r²SCAN+rVV10 run on Sb2SeCl (R-3m) finished: shear modulus = 12 GPa, modulus of elasticity = 32 GPa